First-principles data

C impurity on an interstitial site at the 35.4° Σ27 (1 4̄ 1)/(1̄1 4̄ 5) asymmetric boundary in bcc Mo, MLFF-screened site, rank 14 out of 67 counting from the most stable, areal solute concentration 0.79 atoms/nm² by r2SCAN => minimum C–Mo separation 2.03 Å, Q_Bader of solute C -1.47 e, volume of the C solute's Voronoi cell 10.6 Å3